{"formula": "Au5Sn6", "sg": "C2/m", "xc": "r²SCAN", "nearest neighbours (Au–Sn) [Å]": 2.78}
{"formula": "Li4GeSiO6", "sg": "C2", "xc": "r²SCAN", "nearest neighbours (Si–O) [Å]": 1.80, "nearest neighbours (Ge–O) [Å]": 1.89, "nearest neighbours (Li–O) [Å]": 1.98}